compound	space group	functional	result
DyRhIn₅	#123	DFT-r2SCAN	orbital-resolved DOS at EF for Dy 5d (eV⁻¹ per Dy atom) 0.39; orbital-resolved DOS at EF for Rh 4d (eV⁻¹ per Rh atom) 0.33; orbital-resolved DOS at EF for In 5s (eV⁻¹ per In atom) 0.043; orbital-resolved DOS at EF for In 5p (eV⁻¹ per In atom) 0.20
LaAu₃Ga₇	#167	DFT-r2SCAN	orbital-resolved DOS at EF for La 5d (eV⁻¹ per La atom) 0.31; orbital-resolved DOS at EF for La 4f (eV⁻¹ per La atom) 0.065; orbital-resolved DOS at EF for Au 5d (eV⁻¹ per Au atom) 0.047; orbital-resolved DOS at EF for Ga 4s (eV⁻¹ per Ga atom) 0.042; orbital-resolved DOS at EF for Ga 4p (eV⁻¹ per Ga atom) 0.17
TlAmTe₂	#166	r2SCAN+rVV10	orbital-resolved DOS at EF for Tl 6s (eV⁻¹ per Tl atom) 0.064; orbital-resolved DOS at EF for Tl 6p (eV⁻¹ per Tl atom) 0.066; orbital-resolved DOS at EF for Am 6d (eV⁻¹ per Am atom) 0.14; orbital-resolved DOS at EF for Am 5f (eV⁻¹ per Am atom) 1.59; orbital-resolved DOS at EF for Te 5s (eV⁻¹ per Te atom) 0.003; orbital-resolved DOS at EF for Te 5p (eV⁻¹ per Te atom) 0.40
YbFe₂P₂	#139	DFT-r2SCAN	orbital-resolved DOS at EF for Yb 5d (eV⁻¹ per Yb atom) 0.34; orbital-resolved DOS at EF for Yb 4f (eV⁻¹ per Yb atom) 0.94; orbital-resolved DOS at EF for Fe 3d (eV⁻¹ per Fe atom) 0.64; orbital-resolved DOS at EF for P 3p (eV⁻¹ per P atom) 0.10
Ho₂FeGa₈	#123	DFT-r2SCAN	orbital-resolved DOS at EF for Ho 5d (eV⁻¹ per Ho atom) 0.33; orbital-resolved DOS at EF for Fe 3d (eV⁻¹ per Fe atom) 0.88; orbital-resolved DOS at EF for Ga 4s (eV⁻¹ per Ga atom) 0.060; orbital-resolved DOS at EF for Ga 4p (eV⁻¹ per Ga atom) 0.17
Y3AsTe2	C2/m	r2SCAN+rVV10	orbital-resolved DOS at EF for Y 4d (eV⁻¹ per Y atom) 0.69; orbital-resolved DOS at EF for As 4s (eV⁻¹ per As atom) 0.005; orbital-resolved DOS at EF for As 4p (eV⁻¹ per As atom) 0.048; orbital-resolved DOS at EF for Te 5s (eV⁻¹ per Te atom) 0.004; orbital-resolved DOS at EF for Te 5p (eV⁻¹ per Te atom) 0.072
Rh₂GaAl	#225	DFT-r2SCAN	orbital-resolved DOS at EF for Rh 4d (eV⁻¹ per Rh atom) 0.33; orbital-resolved DOS at EF for Ga 4s (eV⁻¹ per Ga atom) 0.010; orbital-resolved DOS at EF for Ga 4p (eV⁻¹ per Ga atom) 0.14; orbital-resolved DOS at EF for Al 3p (eV⁻¹ per Al atom) 0.13
Rh₄Cu₁₅Au	#123	DFT-r2SCAN	orbital-resolved DOS at EF for Rh 4d (eV⁻¹ per Rh atom) 1.31; orbital-resolved DOS at EF for Cu 3d (eV⁻¹ per Cu atom) 0.28; orbital-resolved DOS at EF for Au 5d (eV⁻¹ per Au atom) 0.066
Ca₂RhO₄	#142	DFT-r2SCAN	orbital-resolved DOS at EF for Ca 3d (eV⁻¹ per Ca atom) 0.031; orbital-resolved DOS at EF for Rh 4d (eV⁻¹ per Rh atom) 1.59; orbital-resolved DOS at EF for O 2p (eV⁻¹ per O atom) 0.29
NbPd6Cu5	Cmmm	DFT-r2SCAN	orbital-resolved DOS at EF for Nb 4d (eV⁻¹ per Nb atom) 0.83; orbital-resolved DOS at EF for Pd 4d (eV⁻¹ per Pd atom) 0.19; orbital-resolved DOS at EF for Cu 3d (eV⁻¹ per Cu atom) 0.12
Sr₂CoGe₂	#12	DFT-r2SCAN	orbital-resolved DOS at EF for Sr 4d (eV⁻¹ per Sr atom) 0.20; orbital-resolved DOS at EF for Co 3d (eV⁻¹ per Co atom) 0.55; orbital-resolved DOS at EF for Ge 4s (eV⁻¹ per Ge atom) 0.014; orbital-resolved DOS at EF for Ge 4p (eV⁻¹ per Ge atom) 0.23
Sc₅Rh₄Pt	#123	DFT-r2SCAN	orbital-resolved DOS at EF for Sc 3d (eV⁻¹ per Sc atom) 0.30; orbital-resolved DOS at EF for Rh 4d (eV⁻¹ per Rh atom) 0.36; orbital-resolved DOS at EF for Pt 5d (eV⁻¹ per Pt atom) 0.20